Simulation summary

ordered KSr0.5Ca0.5Bi (P-4m2, #115) / DFT-PBE / calculated density 3.91 g/cm3 / energy relative to competing phases 8 meV atom⁻¹ / atomisation energy per atom 2.40 eV atom⁻¹
Ti2AlCsO6 (I4_1/a, #88) / r²SCAN+rVV10 / calculated density 3.20 g/cm3 / energy relative to competing phases 70 meV atom⁻¹ / atomisation energy per atom 6.28 eV atom⁻¹
Sc6NpO12 (R-3) / DFT (r2SCAN) / calculated density 5.17 g/cm3 / energy relative to competing phases -1 meV atom⁻¹ / atomisation energy per atom 6.99 eV atom⁻¹
Ba3I5Cl (P2/m, #10) / DFT-PBE / calculated density 2.98 g/cm3 / energy relative to competing phases 26 meV atom⁻¹ / atomisation energy per atom 3.46 eV atom⁻¹
vanadium(III) chloride (VCl3) (P-1, #2) / r²SCAN+U / calculated density 2.65 g/cm3 / energy relative to competing phases -66 meV atom⁻¹; vs expt.: VCl3 (R-3): density 2.82 g/cm³ (293 K, pyknometry)
indium triphosphide (InP3) (R-3m, #166) / r²SCAN+rVV10 / calculated density 4.30 g/cm3 / energy relative to competing phases 24 meV atom⁻¹ / atomisation energy per atom 3.47 eV atom⁻¹ / N(EF) 0.10 per eV per atom
OsLaBr (P-3m1, #164) / DFT-PBE / calculated density 7.08 g/cm3 / atomisation energy per atom 5.68 eV atom⁻¹ / N(EF) 0.46 per eV per atom
lutetium oxybromide (LuOBr) (P4/nmm, #129) / r²SCAN+rVV10 / calculated density 7.74 g/cm3 / energy relative to competing phases 13 meV atom⁻¹ / atomisation energy per atom 6.15 eV atom⁻¹
vanadium(III) fluoride (VF3) (R-3c, #167) / r²SCAN+U+rVV10 / calculated density 3.75 g/cm3 / energy relative to competing phases -133 meV atom⁻¹; vs expt.: density 3.363 g/cm³ (292 K)
InGdCs2O4 (P2_1, #4) / DFT (r2SCAN) / calculated density 5.54 g/cm3 / energy relative to competing phases 43 meV atom⁻¹ / atomisation energy per atom 4.60 eV atom⁻¹
SrCa(BH4)3F (C2221) / DFT (r2SCAN) / calculated density 1.75 g/cm3 / atomisation energy per atom 3.54 eV atom⁻¹
tetragonal YLiO2 / DFT (r2SCAN) / calculated density 4.16 g/cm3 / atomisation energy per atom 5.99 eV atom⁻¹; vs expt.: YLiO2 (phase not stated): density 4.12 g/cm³
ThRaBr6 (P-1, #2) / r²SCAN+rVV10 / calculated density 5.97 g/cm3 / energy relative to competing phases -6 meV atom⁻¹ / atomisation energy per atom 4.30 eV atom⁻¹
ordered Hf0.5Zr0.5O (P-6, #174) / DFT (r2SCAN) / calculated density 9.87 g/cm3 / energy relative to competing phases 29 meV atom⁻¹ / atomisation energy per atom 7.29 eV atom⁻¹ / N(EF) 0.02 per eV per atom
Cr4K3F12 (R-3, #148) / r²SCAN+U / calculated density 3.36 g/cm3
Gd2CF2 (P-3m1) / DFT (r2SCAN) / calculated density 7.84 g/cm3 / energy relative to competing phases -71 meV atom⁻¹ / atomisation energy per atom 6.07 eV atom⁻¹